BiTeF (P6₃mc) | LDA | formation energy: -1.20 eV per atom
ZrNb2Al (P4/mmm) | PET-OMAD-S (machine-learned potential) | lowest optical phonon at the zone centre (negative if imaginary): 123.9 cm⁻¹
Mg3BN3 (P63/mmc), +1.5% biaxial strain in the (0001) plane, other dimensions held | PET-MAD-S 1.6 (machine-learned potential) (remark: without LO-TO splitting) | highest zone-center phonon: 1774 cm⁻¹
Sc₃ZrCu₂ (P4/mmm) | PBEsol | volume: 18.5 Å³ per atom
Ag₂TeI₄ (I4/m), (100) in-plane biaxial strain of +1.6% | GFN1-xTB (tight binding) | volume: 36.2 Å³ per atom
CsVSSe₂ (P1̄) | vdW-DF2 | magnetic moment: 0.19 μB per atom
Cs2AgTlCl6 (Fm-3m) | GAM | formation energy: -1.27 eV per atom
Ba2MnO3 (Immm) | r²SCAN (remark: without LO-TO splitting) | highest zone-center phonon: 479 cm⁻¹
B₂NP (I4̄2d), uniaxial strain ∥ [100]: +2%, transverse dimensions constant | M06-SX | calculated smallest direct gap: 3.222 eV
Ti₄RuPd (P4/mmm) | MACE-MPA-0 (machine-learned potential) | volume: 15.6 Å³ per atom
4Hb-tantalum disulfide, (0001) in-plane biaxial strain of -0.5% | optB88-vdW | density of states within about 0.4 eV of the Fermi level: 0.543 states/eV per atom | energy relative to the unstrained cell: 0.681 meV/atom | mean in-plane stress, positive in tension: -1.174 GPa
Sc₂HfN (Immm), +2.4% (001) biaxial strain, out-of-plane dimension fixed | r²SCAN (remark: without LO-TO splitting) | highest zone-center phonon: 482 cm⁻¹